First-principles data

compound, case, theory, remark, result
gaseous Cr(C2Me2)(CO)4, name: (2-butyne)tetracarbonylchromium, ωB97M-V//ωB97X-D3(BJ), -, "E(cation//cation) − E(cation//neutral) -0.38 eV; ΔE_relax (anion, neutral geometry → anion geometry) -0.35 eV"
gaseous Sc(OAc)3, name: tris(acetato)scandium, ωB97M-V//ωB97X-D3(BJ), -, "ΔE_relax (cation, neutral geometry → rearranged cation geometry) -1.12 eV"
gaseous NbO(OH)(OiPr)2, name: hydroxodiisopropoxooxoniobium, ωB97M-V//ωB97X-D3(BJ), -, E(cation//cation) − E(cation//neutral) -0.68 eV
gaseous Cr(CO)4(PH3), name: tetracarbonyl(phosphine)chromium, ωB97M-V//ωB97X-D3(BJ), a ground state's spin is unsure, E(cation//cation) − E(cation//neutral) -0.57 eV
gaseous Ti(NHMe)(NMe2)3, name: tris(dimethylamido)(methylamido)titanium, ωB97M-V//ωB97X-D3(BJ), -, E(cation//cation) − E(cation//neutral) -0.73 eV